First-principles data

formula; space group; method; perceptual lightness L*; CIE 1976 a* coordinate; CIE b*; CIE 1976 a,b chroma
hexagonal BP₂Zr₆; P-62m; r2SCAN meta-GGA; 81; -7; 16; 17
hexagonal B₂Co₃Sr; P6/mmm; r2SCAN meta-GGA; 73; -1; 2; 2
tetragonal Al₄Pd₂Zn; P4/mmm; r2SCAN meta-GGA; 78; -3; -5; 6
orthorhombic GaSr₂Zn₅; Cmcm; r2SCAN meta-GGA; 85; -3; 10; 10
orthorhombic BaPtZn; Pnma; r2SCAN meta-GGA; 76; 8; 9; 12
tetragonal Au₄La₂SnZn₃; P-4m2; r2SCAN meta-GGA; 83; 1; 13; 13
orthorhombic La₂Pd₃Zn; Fmmm; r2SCAN meta-GGA; 74; 2; -1; 2
monoclinic Cu₆TiZn; C2/m; r2SCAN meta-GGA; 82; 0.00; -2; 2